| Formula | Symmetry | System | Theory | Remark | Result |
|---|---|---|---|---|---|
| Ba6Ca7H26 | No. 12 | - | r2SCAN meta-GGA | - | magnetic moment 0.0 μB per atom |
| NiWO4 (nickel tungstate) | No. 13 | (010) facet | r²SCAN+U | - | ionization energy 7.0 eV |
| TiTaRu2 | Fm-3m | - | r2SCAN meta-GGA | - | volume 15 Å³ per atom |
| Ge(TeO3)2 | No. 14 | - | HSE06 hybrid DFT | - | calculated band gap 5.4 eV |
| rock-salt titanium carbide | - | - | derived from the RPA on formation and cohesion (on r²SCAN's orbitals) | - | heat of formation per weight by the RPA 2.917 kJ/g |
| TiMoN2 | No. 194 | - | r2SCAN meta-GGA | the crystal is unstable | energy given off on taking up O2 11.23 eV per molecule |
| ordered MgTe0.75Se0.25 | No. 115 | - | HSE06 hybrid DFT | - | calculated band gap 3.1 eV |
| SrV10O15 | No. 64 | - | r²SCAN+U | - | formation energy -2.5 eV per atom |